| Formula | Case | Method | Remark | Result |
|---|---|---|---|---|
| Ga-Zn-O in the amorphous phase (Ga:Zn at. ratio 1:2) | Zn atom (bonded to 4 O; 3.26 Å from the defect) at interstitial H (charge +1; as a hydroxyl; nearest metals Zn at 2.5 Å, Zn at 2.5 Å, Zn at 2.5 Å, Zn at 2.9 Å and Ga at 2.9 Å) | DFT (r2SCAN) | not checked against measurements; a learned potential made the glass; without the cell's charged background, about 0.2 eV higher per unit of positive charge; with the core hole its sign may differ | Zn 1s binding energy shift in the initial-state approximation, relative to the Zn mean in the pristine film 0.78 eV; initial-state Zn 1s core-level binding energy shift relative to the same atom in the defect-free structure 0.08 eV |
| H interstitial in 1:1:4 (In:Ga:Zn) amorphous In-Ga-Zn oxide | realization no. 4 of the 156-atom cell | HSE06 (relaxed in HSE06) | a learned potential made the glass; not checked against measurements; the RPA puts such levels lower in energy | position of the (+1/-1) defect level below the bottom of the conduction band (energetically most favourable site for each charge, hydride centres only at -1) -0.48 eV; trap depth below EC of the (+1/-1) level, with the energetically preferred site taken for each charge 0.02 eV |
| initially bare InP(110), after adsorbing 8.2 F per nm² | 1.47 nm² cell | r2SCAN+rVV10 | a rebuilt layer, which a real surface needn't reach | average Bader atomic charge before the modification, for lifted surface In bonded to 2 of the added F 0.87 e; post-modification mean Bader charge, lifted surface In bonded to 2 added F 0.83 e |
| F interstitial in 2:1:3 (In:Ga:Zn) amorphous In-Ga-Zn oxide | fluoride site at q = -1, bond lengths F–Ga 1.86 Å and F–In 2.23 Å, EF at the CBM, referenced to ½F2 | hybrid DFT (HSE06) | a learned potential made the glass; not checked against measurements; one site in one model | E^f (q = -1) -3.11 eV |